Calculated properties

Q: What does RPBE//r2SCAN+rVV10 give for the reaction SiMe2Cl2 → C2H5Cl2Si* + H* (by C-H scission; SiMe2Cl2 = dichlorodimethylsilane) on clean Ru(0001) surface (1.01 nm² supercell) (remark: not checked against measurements)?
A: The ΔE_r for forming the adsorbed products from the non-interacting reactants, with the surface annealed is 0.49 eV.

Q: What does r2SCAN+rVV10//rev-vdW-DF2 give for CCHCHCHCHC* dissociation into CHCHCHC* and CHC* on Mo(110) (remark: not checked against measurements)?
A: The reaction energy at infinite separation of the adsorbed species is -1.02 eV.